Computed values

We ran PBEsol on Te at the Se position (site 1 of 2) in a sheet of ordered GeS₀.₂₅Se₀.₇₅ (8.33% Te doping) and found that its conduction band minimum below the vacuum level is 3.41 eV. When the (1 0 1) surface plane of tetragonal Cs₂TeI₄ [I4/mmm, No. 139] (19.3 Å thick layer) is calculated with r2SCAN+D3(BJ)-ATM, the conduction band minimum below the vacuum level is 3.33 eV. We ran HSE06 on the (1 0 0) surface plane of tetragonal AgInGeO₄ [I4̄, No. 82] (8.1 Å thick layer) and found that its conduction band minimum below the vacuum level is 5.74 eV. When a 2D slab of monoclinic GaAl₂Te₃ [C2/m, No. 12] (2L) is calculated with TASK, the conduction band minimum below the vacuum level is 2.68 eV. When the (1 1 0) surface plane of tetragonal FrInO₂ [I4̄2d, No. 122] (6.7 Å thick layer) is calculated with MS-PBEl, the conduction band minimum below the vacuum level is 2.49 eV. When a 2D slab of SnTiO₃ is calculated with TM, the conduction band minimum below the vacuum level is 3.18 eV. We ran PBEsol on the (112̄0) surface plane of rhombohedral Ga₃AlN₂P₂ [R3m, No. 160] (7.0 Å thick layer) and found that its conduction band minimum below the vacuum level is 4.38 eV. When the (112̄0) surface plane of trigonal UCu₂P₂ [P3̄m1, No. 164] (7.7 Å thick layer) is calculated with HSE06 (remark: doubtful), the conduction band minimum below the vacuum level is 3.58 eV. When the (0 1 0) surface plane of monoclinic Cd₄HgS₄Se [Cm, No. 8] (8.3 Å thick layer) is calculated with HSE06, the conduction band minimum below the vacuum level is 4.13 eV. When the (0 1 0) surface plane of monoclinic TiGeN₂O [Cc, No. 9] (6.0 Å thick layer) is calculated with r²SCAN, the conduction band minimum below the vacuum level is 3.27 eV. Experiment gives Ta2O5 (phase not stated) an electron affinity of 3.2 eV. When the (0 0 1) surface plane of B-ditantalum pentoxide [C2/c, No. 15] (5.4 Å thick layer) is calculated with SG4, the conduction band minimum below the vacuum level is 4.69 eV. When a (010) thin film of Ca₂MnO₄ (dicalcium manganate) (thickness ≈ 14 Å, indices referred to the ordered cell, Mg substituted for the outermost Ca) is calculated with r²SCAN, the conduction band minimum below the vacuum level is 4.77 eV. When the (112̄0) surface plane of trigonal CdZn₂Se₂Te [P3m1, No. 156] (8.4 Å thick layer) is calculated with rev-vdW-DF2, the conduction band minimum below the vacuum level is 3.98 eV. We ran r2SCAN+rVV10 on the (1 0 0) surface plane of tetragonal NiTa₂O₆ (nickel tantalate) [P4₂/mnm, No. 136] (9.5 Å thick layer) and found that its conduction band minimum below the vacuum level is 5.39 eV. When the (1 1 0) surface plane of orthorhombic MgHN [Ama2, No. 40] (7.0 Å thick layer) is calculated with mBEEF, the conduction band minimum below the vacuum level is 2.37 eV. We ran PBEsol on the (100) surface of RbSnCl3 [P21/m] (11.0 Å film) and found that its conduction band minimum below the vacuum level is 2.82 eV. We ran HSE06+D3(BJ) on a 2D slab of monoclinic Hf₂SnS₅Se [Cm, No. 8] (2L) (remark: doubtful) and found that its conduction band minimum below the vacuum level is 5.40 eV. When the (112̄0) surface plane of hexagonal BaNiO₃ (barium nickel trioxide) [P6₃mc, No. 186] (8.4 Å thick layer) is calculated with PBEsol, the conduction band minimum below the vacuum level is 4.31 eV. We ran PBEsol on the (001) surface of FeGeO3 clinopyroxene [C2/c] (5.0 Å film) and found that its conduction band minimum below the vacuum level is 4.48 eV. We ran r²SCAN on the (0 1 0) surface plane of orthorhombic Rb₂AgTaS₄ [Fddd, No. 70] (16.9 Å thick layer) and found that its conduction band minimum below the vacuum level is 2.87 eV. We ran r²SCAN on the (1 1 0) surface plane of chalcopyrite AISe (6.4 Å thick layer) and found that its conduction band minimum below the vacuum level is 4.16 eV. When the (112̄0) surface plane of trigonal MgHgBeS₃ [P3m1, No. 156] (3.9 Å thick layer) is calculated with r²SCAN, the conduction band minimum below the vacuum level is 3.31 eV. When the (0 1 0) surface plane of monoclinic Ge₃Se₂Te [P2₁/m, No. 11] (4.0 Å thick layer) is calculated with LDA, the conduction band minimum below the vacuum level is 3.92 eV. When the (112̄0) surface plane of rhombohedral Ge₃C [R3̄m, No. 166] (3.6 Å thick layer) is calculated with r²SCAN, the conduction band minimum below the vacuum level is 4.40 eV.